DFT results

Formula  Symmetry  System  Method  Remark  Result  expt.
rhombohedral Mo$_{4}$P$_{3}$Te$_{2}$  R3m  -  optB88-vdW  -  formation energy -0.46 eV/atom  -
Bi2CuSbSe5  Pnma  -  r2SCAN+rVV10  -  density 6.69 g/cm³; cohesive energy 3.12 eV/atom  -
LaAuPbO  P4/nmm  -  optB86b-vdW  -  formation energy -1.58 eV/atom  -
monoclinic PbSnGeTe$_{3}$  Cm  -  r2SCAN+rVV10  -  bulk modulus 34 GPa  -
cubic Zn$_{3}$BeSe$_{4}$  P$\bar{4}$3m  temperature: 100  r2SCAN meta-GGA  -  lattice thermal conductivity in its best direction at 100 K by the Boltzmann equation in r2SCAN 61.48 W/(m K); mean lattice thermal conductivity with one isotope of each element at 100 K by the Boltzmann equation in r2SCAN 80.15 W/(m K); share of the heat-carrying phonons' scattering that is by four-phonon collisions at 100 K by the Boltzmann equation in r2SCAN 2.9 %; free path beyond which half of the heat is carried at 100 K by the Boltzmann equation in r2SCAN 759.1 nm; lattice thermal conductivity along a at 100 K by the Boltzmann equation in r2SCAN 61.48 W/(m K); lattice thermal conductivity along b at 100 K by the Boltzmann equation in r2SCAN 61.48 W/(m K)  -
orthorhombic Rb$_{2}$PdP$_{2}$  Cmcm  (130)-oriented surface  r2SCAN+rVV10  may be polar  surface energy 0.52 J/m2  -
rhombohedral MgNb$_{2}$Ru$_{4}$Sn  R$\bar{3}$m  -  r2SCAN meta-GGA  -  magnetic moment 0.00 μB/atom  -
cubic TiW$_{2}$Re  F$\bar{4}$3m  -  r2SCAN, from the optical spectrum  -  plasma energy of the free electrons 6.26 eV  -
Bi5Al2O12  C2/m  -  r2SCAN meta-GGA  the magnetic order is undecided  largest atomic moment 0.10 μB; magnetisation 0.05 T; size of the spin polarisation at Fermi level 72 %; lead of parallel spins over the best other order 2 meV per magnetic atom  -
trigonal GaGeCN  P3m1  -  G0W0 with spin-orbit coupling  -  calculated band gap 3.31 eV  -
tetragonal TiIrSbO$_{6}$  P4$_{2}$nm  (100)-oriented surface  r2SCAN meta-GGA  -  surface energy 1.46 J/m2  -
rhombohedral Ti$_{3}$Cr$_{4}$C$_{7}$  R$\bar{3}$m  (10$\bar{1}$1)-oriented surface, spin-unpolarized  DFT (PBEsol)  -  surface energy 2.93 J/m2  -
tetragonal tantalum dioxide  I4$_{1}$/amd  -  r2SCAN meta-GGA  -  formation energy -2.78 eV/atom  -
RuSi2Se2  P21/c  -  r2SCAN+rVV10  -  bulk modulus 121 GPa  -
rhombohedral Cu$_{2}$Ta$_{4}$O$_{11}$  R$\bar{3}$c  (10$\bar{1}$1)-oriented surface  r2SCAN+U  perhaps lowered by a distortion  surface energy 0.87 J/m2  -
orthorhombic Sc$_{4}$Si$_{3}$Se  Cmcm  spin-orbit: if heavy  phonons alone in r2SCAN, at 300 K  -  phonon-limited resistivity at 300 K in r2SCAN, with any correction for spin-orbit coupling 32.32 μΩ cm; mean free path of electrons at 300 K in r2SCAN, with any correction for spin-orbit coupling 6.3 nm  -
orthorhombic CaAs$_{2}$O$_{6}$  Pnma  -  r2SCAN meta-GGA  -  shear modulus 125 GPa; Young's modulus 304 GPa  -
rhombohedral Zn$_{3}$BeSi$_{2}$O$_{8}$  R3  -  r2SCAN meta-GGA  -  magnetic moment 0.00 μB/atom  -
cubic Cs$_{2}$PtSn$_{12}$  Fm$\bar{3}$  -  r2SCAN meta-GGA  -  formation energy -0.08 eV/atom  -
Bi2Al4O9  Pbam  -  r2SCAN+rVV10  -  calculated band gap 3.22 eV  -
trigonal Li$_{2}$LaScHg$_{2}$Sb$_{4}$  P$\bar{3}$m1  temperature: 300, bands: hse06  Boltzmann transport at a constant relaxation time (r2SCAN's bands fitted to HSE06's, with spin-orbit coupling)  -  Seebeck coefficient without doping at 300 K -17 μV/K  -
Ba2SrWO6  P21/c  temperature: 300  HSE06 hybrid DFT  -  lattice thermal conductivity in its best direction at 300 K by the Boltzmann equation in HSE06 1.02 W/(m K); mean lattice thermal conductivity with one isotope of each element at 300 K by the Boltzmann equation in HSE06 0.99 W/(m K); share of the heat-carrying phonons' scattering that is by four-phonon collisions at 300 K by the Boltzmann equation in HSE06 22.1 %; free path beyond which half of the heat is carried at 300 K by the Boltzmann equation in HSE06 2.5 nm; lattice thermal conductivity along a at 300 K by the Boltzmann equation in HSE06 1.00 W/(m K); lattice thermal conductivity along b at 300 K by the Boltzmann equation in HSE06 1.00 W/(m K)  -
Li3MgCu2GaSi  P-4m2  -  r2SCAN meta-GGA  -  shear modulus 51 GPa; Young's modulus 124 GPa  -
triclinic PbAl$_{9}$P$_{9}$Te$_{2}$S$_{36}$  P1  -  r2SCAN+rVV10  -  density 2.48 g/cm³; energy above competing phases 36 meV/atom; cohesive energy 3.87 eV/atom  -
orthorhombic Ti$_{3}$MoC$_{3}$  Cmcm  -  r2SCAN meta-GGA  -  density 5.81 g/cm³; energy above competing phases 81 meV/atom; cohesive energy 6.83 eV/atom; states at Fermi level 0.28 per eV per atom  -
Li2MgCrRe2B6P12  Cm  temperature: 300  r2SCAN meta-GGA  -  lattice thermal conductivity in its best direction at 300 K by the Boltzmann equation in r2SCAN 16.73 W/(m K); mean lattice thermal conductivity with one isotope of each element at 300 K by the Boltzmann equation in r2SCAN 12.07 W/(m K); share of the heat-carrying phonons' scattering that is by four-phonon collisions at 300 K by the Boltzmann equation in r2SCAN 7.5 %; free path beyond which half of the heat is carried at 300 K by the Boltzmann equation in r2SCAN 60.2 nm; lattice thermal conductivity along a at 300 K by the Boltzmann equation in r2SCAN 16.73 W/(m K); lattice thermal conductivity along b at 300 K by the Boltzmann equation in r2SCAN 15.86 W/(m K)  -
orthorhombic titanium dichloride  Cmcm  -  r2SCAN+U+rVV10  -  formation energy -1.77 eV/atom  TiCl2 (P-3m1): formation enthalpy = -513.8 kJ/mol (298 K)
hexagonal Ir$_{2}$B$_{3}$  P6$_{3}$/mmc  -  r2SCAN meta-GGA  -  root-mean-square Fermi velocity 6.41 10⁵ m/s  -
Be2Ga6Sn3B2O20  P-1  -  HSE06 hybrid DFT  -  volume 9.8 Å³/atom  -
orthorhombic ordered Mg$_{0.75}$Cd$_{0.25}$Sb$_{2}$  C222  temperature: 900, bands: hse06, carriers: electrons, doping: 19  strained cells' levels (r2SCAN, without spin-orbit coupling)  -  electrons' deformation potential 2.5 eV  -
tetragonal AgMgBeAlTe$_{4}$  I$\bar{4}$  -  r2SCAN+rVV10  -  volume 28.8 Å³/atom  -
orthorhombic Ta$_{2}$AgB$_{3}$  Pmmn  -  r2SCAN+rVV10  -  magnetic moment 0.00 μB/atom  -